HfVPd6 (space group P4/mmm) | r²SCAN | ρλ along the worst axis 27.8 ×10⁻¹⁶ Ω m² | spin polarization of the current -6 %
VWB3 (space group Cmcm) | r²SCAN | ρλ along the worst axis 14.6 ×10⁻¹⁶ Ω m²
La2Mg4FeCu (space group Amm2) | r²SCAN | ρλ along the worst axis 35.8 ×10⁻¹⁶ Ω m² | spin polarization of the current 20 %
RhAgF5 (space group C2/c, monoclinic) | r²SCAN | ρλ along the worst axis 422 ×10⁻¹⁶ Ω m² | spin polarization of the current -100 %